Simulation summary

[PET-OMAD-S+D3(BJ) (machine-learned potential)] Ga2TeS [P-6m2], P3m1 order with 0% unlike pairs (remark: doubtful: a label or description may not fit the structure that was computed): energy difference ΔE with respect to the P63mc ordered configuration = -4.964 meV per atom
[MACE-MPA-0+D3(BJ) (machine-learned potential)] Ga2TeSe [P-3m1], P-3m1 order with 0% unlike pairs: energy difference ΔE with respect to the P63mc ordered configuration = 6.095 meV per atom